Formula & Space group & System & Theory & Remark & Calculated band gap [eV] & measured \\
\hline
LaC$_{2}$ & C2/c & - & HSE12s & - & 0.00 & LaC2 (tI6 (CaC2 type), I4/mmm): band gap 0 eV (a metal, no gap) \\
C$_{11}$H$_{12}$FIN$_{4}$O$_{3}$ & P1 & - & revM11 & - & 9.32 & - \\
LaYO3 & Imma & +2% biaxial strain in the (100) plane, other dimensions held & DFT-HSE06 & - & 4.96 & - \\
Fr2KInCl6 & Fm-3m & - & DFT-HSE06 & - & 5.04 & - \\
H2TeNF5 & P21 & - & M05 & - & 5.49 & - \\
Mg$_{3}$S$_{2}$Te & P$\bar{3}$m1 & uniaxial strain ε = -2% along [11$\bar{2}$0] & PBE0 & - & 1.34 & - \\
ScBi & Pm$\bar{3}$m & - & rMS-RPBEl & - & 0.00 & - \\
Pd$_{2}$Si$_{5}$GeP$_{4}$ & P1 & uniaxial strain ε = -4.5% along [010] & WC & doubtful: the gap is so narrow that the bands may be crossed or inverted & 0.09 & - \\
Ta$_{5}$Nb$_{3}$ & Im$\bar{3}$m & - & DFT-PBEsol & - & 0.00 & - \\
HfZrTiRuN$_{4}$ & P2/m & (001)-plane biaxial strain: +4.5%, cell clamped out of plane & DFT-PBEsol & - & 0.00 & - \\
Mg$_{2}$ZrTaN$_{4}$ & P2/m & - & HSEsol+SOC & - & 0.00 & - \\
Hg$_{8}$Cd$_{2}$SeS$_{5}$Te$_{4}$ & Cm & keeping the Pb$_{8}$Cd$_{2}$SeS$_{5}$Te$_{4}$ lattice & DFT-HSE06 & - & 0.00 & - \\
Ru$_{2}$As$_{3}$P & Pm & - & DFT-HSE06 & - & 0.85 & - \\
Pb$_{2}$AlTaO$_{6}$ & R$\bar{3}$ & - & DFT-HSE06 & - & 3.54 & - \\
Sr$_{2}$W$_{3}$O$_{8}$ & C2/m & keeping the Sr$_{2}$V$_{3}$O$_{8}$ lattice & DFT-PBEsol & doubtful: a missing or small moment may come from starting with too little spin, or none & 0.00 & - \\
ZrS & P4/nmm & (110) plane strained biaxially by -3% & DFT-PBEsol & - & 0.00 & unstrained ZrS (NaCl type, Fm-3m): band gap 0 eV (a metal, no gap) \\